Calculated properties

[r²SCAN+rVV10] α-quartz SiO2(10-10) with 7.6 vicinal silanols per nm², etch step (*O)3SiF + HCl(g) → (*O)2SiClF + *OH (HCl breaking the Si-O back bond), 1.31 nm² cell: zero-point energy correction to the barrier relative to the adsorbed reactant = 0.04 eV, zero-point vibrational energy (ZPVE) contribution to the transition state energy relative to isolated reactants = 0.10 eV, ΔZPE_ads (before reaction) = 0.06 eV, zero-point energy correction to the reaction energy relative to the separated reactants = 0.12 eV